Computed values

compound, space group, functional, formation energy [eV/atom]
SrNiZnGe2, I-4m2, DFT-r2SCAN, -0.45